Q: What does r²SCAN give for HfZrTi4 in P6mm?
A: The average volume per atom is 19.1 A^3/atom.

Q: What does HSE06 give for BiPbO2I in P4/mmm?
A: The calculated minimum direct band gap is 2.08 eV and the crystallographic density D_x is 8.47 g/cm3.